When CaSrSTe (R3m) is calculated with PBEsol, the harmonic mean of the directional hole effective masses is 0.390 m_e, the modulus of rigidity (Hill average) is 28.98 GPa, the E_VRH is 71.84 GPa, the elastic constant C11 is 80.71 GPa and the elastic constant C12 is 25.18 GPa. We ran r2SCAN on RbNa2AgSO (No. 31) (remark: doubtful) and found that its harmonic mean of the directional hole effective masses is 2.282 m_e. When KBiSTe (No. 160) is calculated with LDA (remark: doubtful), the harmonic mean of the directional hole effective masses is 0.333 m_e. We ran PBEsol on BaMgSe2O6 (No. 148) and found that its harmonic mean of the directional hole effective masses is 2.907 m_e, its modulus of rigidity (Hill average) is 26.25 GPa, its E_VRH is 68.90 GPa, its elastic constant C11 is 143.4 GPa and its elastic constant C12 is 55.29 GPa. When RbO (No. 71) (using the CsO cell parameters) is calculated with PBEsol, the harmonic mean of the directional hole effective masses is 3.823 m_e. When K2LaYTe4 (No. 10) is calculated with PBEsol, the harmonic mean of the directional hole effective masses is 0.401 m_e, the modulus of rigidity (Hill average) is 16.69 GPa, the E_VRH is 41.85 GPa, the highest Γ-point phonon frequency of the simulation cell is 166.8 cm⁻¹, the Poisson's ratio ν_H in the Hill approximation is 0.254 and the longitudinal wave speed c_L in a polycrystal is 3.276 km s⁻¹. We ran r2SCAN on GaB3PAs3 (No. 8) and found that its harmonic mean of the directional hole effective masses is 0.232 m_e. When ZrTeS4 (No. 10) is calculated with MGGAC, the harmonic mean of the directional hole effective masses is 0.235 m_e. We ran LDA on CdSb2PbO6 (No. 146) and found that its harmonic mean of the directional hole effective masses is 2.366 m_e. When HfSe2Br2 (No. 2) is calculated with HLE17 (remark: doubtful), the harmonic mean of the directional hole effective masses is 2.023 m_e. We ran WC on Sn2Pb3GeTe6 (P1) (remark: doubtful) and found that its harmonic mean of the directional hole effective masses is 0.082 m_e. We ran AM05 on Fr2CaZnI6 (No. 164) and found that its harmonic mean of the directional hole effective masses is 1.079 m_e.